crystal & symmetry & method & aggregate compressional wave velocity V$_{P}$ [km/s] & speed of sound (shear waves, polycrystal) [km/s] & θ$_{D}$^el [K] \\
\hline
Al$_{5}$GaN$_{5}$As & P1 & DFT (PBEsol) & 8.384 & 4.736 & 681.7 \\
Y2PdAg & Fm-3m & PET-OMat-S (machine-learned potential) & 3.882 & 1.808 & 213.7 \\